DFT results

crystal  space group  theory  remark  formation energy from the elements [eV per atom]  measured
MgZn2Te3  Cmc2_1, orthorhombic  r2SCAN-L  doubtful: it includes the strain energy of another functional's geometry  -0.7  -
GaAlBNAs2  Cm  PBEsol  -  -0.1  -
Li3AgBr4  I-42m, tetragonal  r2SCAN  -  -1.5  -
In4BPSb4  R3m, rhombohedral  HSE06  -  0.1  -
α-MgSO4  -  RPA@r2SCAN  -  -2.2  formation enthalpy -1284.9 kJ/mol (298 K)
CuGaI4  I-4, tetragonal  WC  doubtful: it includes the strain energy of another functional's geometry  -0.6  -
V6Al2C  Immm  HSE06  -  -0.4  -
Ni3Pd3In2Sn4  Imm2, orthorhombic  optB88-vdW  doubtful: it includes the strain energy of another functional's geometry  -0.3  -
NiCu8  I4/mmm, tetragonal  r2SCAN+rVV10  -  0.0  -
Cu2MgO4  I4_1/amd, tetragonal  LDA  doubtful: it includes the strain energy of another functional's geometry  -1.2  -
InGaSbP  Cm, monoclinic  r2SCAN+SOC  doubtful: it includes the strain energy of another functional's geometry  -0.3  -
BaAlSnH  P3m1  r2SCAN+D3(BJ)  -  -0.6  -
Hf3ZrCl8  R3m, rhombohedral  r2SCAN+D3(BJ)  -  -1.9  -
TiGeSi  Imm2, orthorhombic  HSE06  -  -0.3  -
TaPt  Pmma, orthorhombic  r2SCAN+D3(BJ)-ATM+SOC  -  -0.7  -
fluorite TiO2  Fm-3m, cubic  PBEsol  -  -2.9  TiO2 (phase not stated): formation enthalpy -944.7 kJ/mol (298 K)
TiMnRhSn  F-43m, cubic  LDA  -  -0.5  -
Ir5Cd  P4/mmm  PET-OMat-S (machine-learned potential)  -  0.1  -
ReFe4  I4/mmm  PET-OMat-S (machine-learned potential)  -  0.0  -
VIrSi  F-43m, cubic  r2SCAN  -  -0.8  -
WPt4Al3  P4/mmm, tetragonal  optB88-vdW  -  -0.7  -
InAl3AsP3  R3m, rhombohedral  r2SCAN  -  -0.6  -
PbGe7  Pmm2  rSCAN  doubtful: it includes the strain energy of another functional's geometry  0.1  -
CdPtNiZn  I-4m2  rSCAN  doubtful: it includes the strain energy of another functional's geometry  -0.3  -
Fr2MnI5Cl  I4mm, tetragonal  PBEsol  -  -1.1  -
InGa2BSb4  R3m  HSE06  -  0.1  -
La3Y3Zn3Al2Ga  Imm2, orthorhombic  MACE-MPA-0 (machine-learned potential)  -  -0.4  -
Ga2Al2N3As  Cmm2  r2SCAN  -  -0.7  -
Ga2PSb  Pmc2_1, orthorhombic  r2SCAN  -  -0.3  -
Si7C  Pm, monoclinic  LDA  -  0.2  -
Hg3S2Se  R3m, rhombohedral  LDA  -  -0.2  -
Au2InBS4  I-4, tetragonal  PBEsol  -  -0.2  -